Formula  Space group  Method  Remark  ω<sub>max</sub>(Γ) [cm⁻¹]
PbGe7  Pmm2  DFT (PBE)  without LO-TO splitting  261
In5GaN4As2  P31m  DFT (PBEsol)  without LO-TO splitting  575